Computed values

Q: What does transition-state theory on r2SCAN+rVV10 give for the reaction O-H* + Ru(EtCp)2 → O-Ru(EtCp)* + EtCpH (Ru(EtCp)2 = bis(ethylcyclopentadienyl)ruthenium) at a full inhibitor layer of butyl(dimethylamino)dimethylsilane (bound by SiMe2(nBu)(NMe2) + H* → SiC6H15* + C2H7N; 2.1 per nm²), less one molecule per cell, on amorphous SiO₂ surface with an OH density of 4.1 nm⁻² (1.45 nm² surface unit cell, gas-phase pressure of 10 Pa) (remark: not checked against measurements; an unconfirmed saddle; one patch of a glass that a learned potential made; the slab has a lower form; with estimated vibrations)?
A: The Arrhenius activation energy referenced to the adsorbed state at 250 °C is 2.03 eV, the log10 of the pre-exponential factor for the reaction from the adsorbed state in s⁻¹ at 250 °C is 12.0, the log10(k/s⁻¹) from the adsorbed state at 250 °C is -7.7, the log10 k_r (reverse reaction, k_r in s⁻¹) at 250 °C is 7.7 and the log10 of the reactive uptake coefficient at 250 °C is -19.9.